HSE06 hybrid DFT run on ordered AlP0.25Sb0.75 (space group I-42m), in the Al4AsSb3 lattice finished: computed smallest direct gap = 1.682 eV